Simulation summary

1. Mg4SeTe3 (space group P3m1, #156), +1.5% biaxial strain in the (0001) plane, other dimensions held: HSE06@PBE calculated VBM–CBM gap 2.65 eV
2. VTaC2 (space group P4/mmm, #123): DFT-PBE (remark: without LO-TO splitting) maximum zone-center phonon frequency (no LO-TO splitting) 678 cm-1
3. NaCoTi2O6 (space group P4mm, #99): DFT (r2SCAN) net spin moment 0.20 μ_B/atom
4. alpha-magnesium sulfate, -0.75% uniaxial strain along [010]: DFT-PBEsol (remark: doubtful) hole conductivity effective mass (directional harmonic mean) 2.081 m_e
5. NaSbTe2 (space group R-3m, #166): PW91 (remark: doubtful: it includes the strain energy of another functional's geometry) enthalpy of formation -0.45 eV/atom
6. Ni (nickel) (space group Fm-3m, #225), +1.6% uniaxial strain along [001]: RPBE net spin moment 0.61 μ_B/atom [expt.: unstrained Ni (fcc, Fm-3m): saturation moment per atom = 0.61 μB (298 K)]
7. ZnSnO2 (space group P4mm, #99): PBE+D3(BJ) (remark: doubtful) average electron effective mass 0.32 m_e
8. Sn2Se3Te (space group P-3m1, #164): DFT (r2SCAN) electronic density of states near the Fermi level (within about 0.4 eV) 0.164 states/eV per atom
9. Pb3SnTi2O9 (space group Pmm2), +3.6% biaxial strain in the (010) plane, other dimensions held: DFT-PBE strain energy 14.66 meV/atom, average in-plane stress (tensile positive) 4.355 GPa
10. Fe2AsCl (space group P-6m2, #187): DFT-PBEsol electronic density of states near the Fermi level (within about 0.2 eV) 0.955 states/eV per atom, avg. Fermi velocity v_F 1.931 10⁵ m/s, spin polarization near the Fermi level -47.62 %, highest spin magnetic moment among all atomic sites 1.868 μ_B
11. Mn3Ru3In2C2 (space group P4mm, #99): RPBE (remark: doubtful: it includes the strain energy of another functional's geometry) enthalpy of formation 0.05 eV/atom
12. GeGa2Te4 (space group R-3m, #166): optB86b-vdW electronic density of states near the Fermi level (within about 0.2 eV) 0.407 states/eV per atom